The model's only In atom bonded to two As, one H and one O in the InAs in a stack of Al2O3/In-terminated InAs(001) was studied in PBEsol on HSE06 geometries (remark: atoms' shifts narrowly missed their lab check; one small model of the interface), where its initial-state In 3d binding-energy shift (relative to the mean line inside the InAs) equals -0.62 eV.
The model's only In atom bonded to four O in the amorphous In3GaZn2O8 in a stack of a-HfO2-coated a-In3GaZn2O8 was studied in PBEsol on HSE06 geometries (remark: atoms' shifts narrowly missed their lab check; one small model of the interface), where its initial-state In 3d core-level shift relative to the mean line inside amorphous In3GaZn2O8 equals -0.09 eV.